α-quartz SiO2 [P3_221], P_Si–Mg_Si complex, in the q = -1 charge state | r²SCAN | Bader charge of O (one atom 0.7 Å from the defect's centre) -1.51 e | Bader charge of O (one atom 2.3 Å from the defect's centre) -1.58 e | Bader charge of O (one atom 2.4 Å from the defect's centre) -1.58 e | Bader charge of O (one atom 2.6 Å from the defect's centre) -1.58 e | Bader charge of O (one atom 2.8 Å from the defect's centre) -1.58 e | Bader charge of O (one atom 2.9 Å from the defect's centre) -1.60 e